Simulation summary

PtPdSi (space group #189) / DFT (PBE) / lowest optical phonon at the zone centre (negative if imaginary): 49.77 cm⁻¹